## HgCN$_{2}$ [P2$_{1}$/c]
r2SCAN+rVV10 results
mean nearest-neighbour distance of N: 1.234 angstrom